Computed values

## amorphous 4:2:3 indium-gallium-zinc oxide, O atom (bonded to 1 In, 1 Ga and 1 Zn; 2.97 Å from the defect) at interstitial H (charge -1; as H on metal; nearest metals In at 1.9 Å, In at 2.1 Å, In at 3.0 Å, Zn at 3.3 Å and Ga at 3.6 Å)
HSE06 on r2SCAN geometries results
remark: such values missed their lab check; a learned potential made the glass; usually not the lowest form at this charge; the sign means little, as η is near 1
¹⁷O quadrupolar coupling constant C_Q: 4.84 MHz

## amorphous 2:1:1 indium-gallium-zinc oxide, O atom (bonded to 2 In, 1 Ga and 1 Zn; 3.13 Å from the defect) at an O vacancy holding two H (charge 0; as two H on metals; the missing O was bonded to 1 In, 1 Ga and 1 Zn; nearest metals Zn at 1.5 Å, Ga at 2.0 Å, In at 2.2 Å, Ga at 2.8 Å and Zn at 3.7 Å)
r2SCAN results
remark: such values missed their lab check; a learned potential made the glass
¹⁷O quadrupolar coupling constant C_Q: 2.52 MHz
EFG tensor asymmetry: 0.43

## a-InGaZnO4 (cooling rate 270 K/ps), O atom (bonded to 1 In and 2 Ga; 2.65 Å from the defect) at an O vacancy holding one H (charge +1; as H on metal; the missing O was bonded to 1 In, 1 Ga and 1 Zn; nearest metals Ga at 2.0 Å, In at 2.1 Å, Zn at 2.7 Å, In at 3.1 Å and Ga at 3.4 Å)
HSE06 on r2SCAN geometries results
remark: such values missed their lab check; a learned potential made the glass
¹⁷O quadrupolar coupling constant C_Q: 5.94 MHz

## amorphous 10:1:1 indium-gallium-zinc oxide, O atom (neighbours In at 2.11 Å (which has 5 O), In at 2.23 Å (4 O), In at 2.25 Å (5 O), In at 2.34 Å (5 O); 2.09 Å from the defect) at an O vacancy (charge +2; the missing O was bonded to 4 In; nearest metals In at 2.1 Å, In at 2.3 Å, In at 2.7 Å, In at 2.9 Å and In at 3.2 Å)
HSE06 on r2SCAN geometries results
remark: such values missed their lab check; a learned potential made the glass
¹⁷O quadrupolar coupling constant C_Q: -2.60 MHz
EFG tensor asymmetry: 0.66

## amorphous In-Ga-Zn oxide (In:Ga:Zn = 3:1:1), O atom (bonded to 3 In and 1 Zn at 2.00 to 2.29 Å), defect-free, quenched sample 2
LAK on r2SCAN geometries results
remark: such values missed their lab check; a learned potential made the glass
¹⁷O quadrupolar coupling constant C_Q: -1.94 MHz

## amorphous 1:4:1 indium-gallium-zinc oxide, O atom (neighbours Ga at 1.89 Å (which has 4 O), Ga at 1.91 Å (5 O), Ga at 2.03 Å (4 O); 2.38 Å from the defect) at interstitial H (charge -1; as H on metal; nearest metals Zn at 1.6 Å, Ga at 1.8 Å, Ga at 2.7 Å, Ga at 3.4 Å and Ga at 3.4 Å)
r2SCAN results
remark: such values missed their lab check; a learned potential made the glass; usually not the lowest form at this charge
¹⁷O quadrupolar coupling constant C_Q: 5.81 MHz
EFG tensor asymmetry: 0.44

## amorphous 2:2:1 indium-gallium-zinc oxide, O atom (bonded to 3 In and 1 Ga; 2.90 Å from the defect) at interstitial H (charge -1; as H on metal; nearest metals In at 1.9 Å, In at 2.0 Å, Zn at 2.5 Å, Ga at 2.7 Å and Zn at 3.1 Å)
HSE06 on r2SCAN geometries results
remark: such values missed their lab check; a learned potential made the glass; usually not the lowest form at this charge; includes a lasting rearrangement of the glass
¹⁷O quadrupolar coupling constant C_Q: 1.68 MHz

## amorphous Ga-Zn-O with Ga:Zn = 1:5, O atom (bonded to 1 Ga and 2 Zn; to 1 Ga and 3 Zn without the defect; 2.64 Å from the defect) at an O vacancy (charge +2; the missing O was bonded to 1 Ga and 3 Zn; nearest metals Zn at 2.3 Å, Zn at 2.4 Å, Ga at 2.7 Å, Zn at 2.7 Å and Zn at 3.2 Å)
LAK on r2SCAN geometries results
remark: such values missed their lab check; a learned potential made the glass
¹⁷O quadrupolar coupling constant C_Q: 4.89 MHz

## amorphous 1:1:2 indium-gallium-zinc oxide, O atom (bonded to 2 In and 2 Zn at 1.97 to 2.12 Å), defect-free, quenched sample 6
HSE06 on r2SCAN geometries results
remark: such values missed their lab check; a learned potential made the glass
¹⁷O quadrupolar coupling constant C_Q: 1.58 MHz

## amorphous In-Ga-O with In:Ga = 1:5, O atom (bonded to 3 Ga; 3.80 Å from the defect) at interstitial H (charge +1; as a hydroxyl; nearest metals Ga at 2.4 Å, Ga at 2.6 Å, In at 2.7 Å, Ga at 2.9 Å and Ga at 3.6 Å)
r2SCAN results
remark: such values missed their lab check; a learned potential made the glass
¹⁷O quadrupolar coupling constant C_Q: 4.86 MHz
EFG tensor asymmetry: 0.67

## amorphous In-Ga-O with In:Ga = 1:1, O atom (bonded to 1 In and 2 Ga; 3.74 Å from the defect) at interstitial H (charge -1; as H on metal; nearest metals Ga at 1.6 Å, In at 1.8 Å, Ga at 3.3 Å, In at 3.3 Å and In at 3.5 Å)
r2SCAN results
remark: such values missed their lab check; a learned potential made the glass; usually not the lowest form at this charge; includes a lasting rearrangement of the glass
¹⁷O quadrupolar coupling constant C_Q: 5.70 MHz
EFG tensor asymmetry: 0.74

## amorphous Ga-Zn-O with Ga:Zn = 5:1, O atom (bonded to 3 Ga; 3.83 Å from the defect) at an O vacancy (charge +2; the missing O was bonded to 2 Ga and 1 Zn; nearest metals Ga at 2.0 Å, Zn at 2.4 Å, Ga at 2.9 Å, Ga at 3.0 Å and Ga at 3.1 Å)
r2SCAN results
remark: such values missed their lab check; a learned potential made the glass; includes a lasting rearrangement of the glass
¹⁷O quadrupolar coupling constant C_Q: 5.90 MHz
EFG tensor asymmetry: 0.05